| Crystal | Symmetry | Case | Theory | Result |
|---|---|---|---|---|
| (011)-oriented Ca2RhCuIn surface | Imm2, No. 44 | outermost layer Cu, subsurface Ca and, on the other side, outermost layer In, subsurface Rh | r2SCAN | mean surface energy γ 0.90 J m⁻²; mean direction-averaged surface stress (tensile positive) 0.7 N/m |
| SnGe3O8 | Immm | (011) surface, ending in 2 O over 2 Ge and, on the other side, ending in 2 O over SnGe | r2SCAN | mean surface energy γ 1.19 J m⁻²; mean direction-averaged surface stress (tensile positive) 2.4 N/m |
| (101)-oriented AgCuIn2S4 surface | I-4, No. 82 | outermost layer Ag, subsurface S and, on the other side, outermost layer S, subsurface In | r2SCAN | mean surface energy γ 0.47 J m⁻²; mean direction-averaged surface stress (tensile positive) -0.1 N/m |
| (110)-oriented YFe4Al8 surface | I4/mmm, No. 139 | outermost layer 2 Al, subsurface 2 Al and 2 Fe and, on the other side, outermost layer YFe2, subsurface 2 Al | r2SCAN | mean surface energy γ 2.02 J m⁻²; mean direction-averaged surface stress (tensile positive) 0.7 N/m |
| (001)-oriented Bi3RhO7 surface | C222_1, No. 20 | outermost layer 2 O, subsurface BiRh and, on the other side, outermost layer Bi2O3, subsurface 2 O | r2SCAN | mean surface energy γ 0.65 J m⁻²; mean direction-averaged surface stress (tensile positive) 0.7 N/m |
| (210)-oriented pyrite CuTe2 surface | - | outermost layer 2 Te, subsurface Cu and, on the other side, outermost layer Cu, subsurface 2 Te | r2SCAN | mean surface energy γ 0.35 J m⁻²; mean direction-averaged surface stress (tensile positive) 0.7 N/m |
| (110)-oriented Sr2Mn3Bi2O2 surface | I4/mmm, No. 139 | outermost layer Mn (out of Mn2O2), subsurface Sr2MnBi2 and, on the other side, outermost layer MnO2 (out of Mn2O2), subsurface Sr2MnBi2 | r2SCAN | mean surface energy γ 1.05 J m⁻²; mean direction-averaged surface stress (tensile positive) 1.1 N/m |
| Cs2KCoF6 | Immm | (001) surface, ending in KCoF4 over F and, on the other side, ending in F over 2 Cs | r²SCAN+U | mean surface energy γ 0.38 J m⁻²; position of filled surface states above the valence band edge 0.59 eV; mean direction-averaged surface stress (tensile positive) 0.4 N/m |
| (100)-oriented BaZn13 surface | Fm-3c, No. 226 | outermost layer Ba, subsurface 2 Zn and, on the other side, outermost layer 2 Zn, subsurface 2 Zn and 5 Zn | r2SCAN | mean surface energy γ 1.10 J m⁻²; mean direction-averaged surface stress (tensile positive) 1.3 N/m |
| (11-20)-oriented La10Si8O3 surface | P6/mmm, No. 191 | outermost layer 2 La, subsurface La2O2 and, on the other side, outermost layer Si, subsurface 2 Si | r2SCAN | mean surface energy γ 1.17 J m⁻²; mean direction-averaged surface stress (tensile positive) 1.5 N/m |
| (110)-oriented CuCo4GaS8 surface | F-43m, No. 216 | outermost layer half a plane of S, subsurface 2 Co and, on the other side, outermost layer half a plane of S, subsurface CuCo2GaS4 | r2SCAN | mean surface energy γ 1.26 J m⁻²; mean direction-averaged surface stress (tensile positive) -0.5 N/m |
| (110)-oriented Cr3B2 surface | P4/mbm, No. 127 | outermost layer Cr, subsurface 2 Cr and, on the other side, outermost layer B, subsurface Cr2B2, pattern: 2 of 2 that end so | r2SCAN | mean surface energy γ 3.31 J m⁻²; mean direction-averaged surface stress (tensile positive) 2.3 N/m |
| Zr3SnO8 | P-43m | (111) surface, ending in O over 3 O and, on the other side, ending in 3 O over O | r2SCAN | mean surface energy γ 1.27 J m⁻²; position of filled surface states above the valence band edge 0.77 eV; empty surface state depth below E_C 1.65 eV; mean direction-averaged surface stress (tensile positive) 5.6 N/m |
| Ti6Al2N | P-3m1 | (10-11) surface, ending in TiAl over N and, on the other side, ending in 2 Ti over 2 Ti | r2SCAN | mean surface energy γ 2.28 J m⁻²; mean direction-averaged surface stress (tensile positive) 1.5 N/m |
| (10-10)-oriented GdNiZn surface | P-62m, No. 189 | outermost layer half a plane of Zn, subsurface GdNiZn and, on the other side, outermost layer half a plane of Zn, subsurface Ni | r2SCAN | mean surface energy γ 1.34 J m⁻²; mean direction-averaged surface stress (tensile positive) 0.5 N/m |
| (10-11)-oriented CdInPSe surface | R3m, No. 160 | outermost layer Se, subsurface In and, on the other side, outermost layer Cd, subsurface P | r²SCAN+rVV10 | mean surface energy γ 0.90 J m⁻²; mean direction-averaged surface stress (tensile positive) 0.3 N/m |
| (100)-oriented Zr5Ni4Al surface | P4/m, No. 83 | outermost layer Zr, subsurface Ni and, on the other side, outermost layer Ni, subsurface Zr | r2SCAN | mean surface energy γ 2.13 J m⁻²; mean direction-averaged surface stress (tensile positive) 1.7 N/m |
| LaRhAs | I41md | (112) surface, ending in Rh over La and, on the other side, ending in As over La | r2SCAN | mean surface energy γ 0.99 J m⁻²; mean direction-averaged surface stress (tensile positive) 1.0 N/m |
| (101)-oriented Fe2Al3 surface | I4/mmm, No. 139 | outermost layer half a plane of Al, subsurface Al and Al and, on the other side, outermost layer half a plane of Al, subsurface Fe | r2SCAN | mean surface energy γ 2.05 J m⁻²; mean direction-averaged surface stress (tensile positive) 1.1 N/m |
| BaPdSn3 | I4mm | (001) surface, ending in half a plane of Ba over Sn and, on the other side, ending in half a plane of Ba over Pd | r2SCAN | mean surface energy γ 0.79 J m⁻²; mean direction-averaged surface stress (tensile positive) 0.0 N/m |
| Gd3ZnO | Pm-3m | (100) surface, ending in GdZn over Gd2O and, on the other side, ending in Gd2O over GdZn | r2SCAN | mean surface energy γ 0.98 J m⁻²; mean direction-averaged surface stress (tensile positive) 1.0 N/m |
| (10-10)-oriented SrPtSbO6 surface | P312, No. 149 | outermost layer half a plane of SrO2, subsurface Pt and, on the other side, outermost layer half a plane of SrO2, subsurface Sb | r2SCAN | mean surface energy γ 1.30 J m⁻²; mean direction-averaged surface stress (tensile positive) -0.1 N/m |
| (110)-oriented MgZn3S4 surface | P-43m, No. 215 | outermost layer Zn2S2, subsurface MgZnS2 and, on the other side, outermost layer MgZnS2, subsurface Zn2S2 | r2SCAN | mean surface energy γ 0.57 J m⁻²; mean direction-averaged surface stress (tensile positive) 0.2 N/m |
| (102)-oriented AgHg2BSe4 surface | I-4, No. 82 | outermost layer Se, subsurface AgHg2BSe2 | r²SCAN+rVV10 | mean surface energy γ 0.31 J m⁻²; mean direction-averaged surface stress (tensile positive) 0.5 N/m |